## ordered GaSb$_{0.25}$As$_{0.75}$ [Cm]
PBEsol results
highest zone-centre vibration of the computed cell: 254.6 cm⁻¹
energy of mixing from GaAs and GaSb in the P63mc structure: 25.61 meV/atom

## zincblende BeS [F$\bar{4}$3m]
PBEsol results
highest zone-centre vibration of the computed cell: 662.1 cm⁻¹

## Mo4SiGe [I422]
PET-MAD-S 1.6 (machine-learned potential) results
highest zone-centre vibration of the computed cell: 417.8 cm⁻¹
energy of mixing from Mo2Si and Mo2Ge in the I4/mcm structure: 5.913 meV/atom

## Sr$_3$Ga$_2$As$_4$ [C2/c]
PBEsol results
highest zone-centre vibration of the computed cell: 237.6 cm⁻¹

## KI$_2$ [P$\bar{1}$]
r²SCAN results
highest zone-centre vibration of the computed cell: 164.4 cm⁻¹

## MgSnPAs [Cc]
HSE06 results
highest zone-centre vibration of the computed cell: 354.6 cm⁻¹

## Y3LuO8 [Cm]
r²SCAN results
highest zone-centre vibration of the computed cell: 911.4 cm⁻¹
energy of mixing from YO2 and LuO2 in the C2/m structure: 2.751 meV/atom

## ordered GaTe$_{0.5}$S$_{2.5}$ [P1]
r²SCAN results
highest zone-centre vibration of the computed cell: 399.2 cm⁻¹